Calculated properties

Within GGA-PBE, C1 Ge4 Si6 Sn1 (Cm) is found to have a mass per unit volume of 3.999 g cm⁻³, an average nearest-neighbor distance ⟨dNN⟩ of 2.278 Å, a lattice parameter a of 16.82 Å, a b-axis length of 3.832 Å, a c of 7.791 Å and a lattice parameter β (conventional cell) of 102.8 degrees.

As1 Au5 (R32) was studied in GGA-PBEsol, where its V/N equals 17.2 A^3/atom.

Within GGA-PBE, marcasite LiO2 (Pnnm) is found to have a density of electronic states g(E) within roughly 0.2 eV on either side of the Fermi level of 0.621 states/eV per atom.

Within GGA-PBE, O substituting for N in Hf2N2S (P63/mmc) (1 in 12) is found to have a calculated widest band gap in the vicinity of the Fermi level of 1.039 eV and a calculated energy gap between occupied and unoccupied states of 0.000 eV.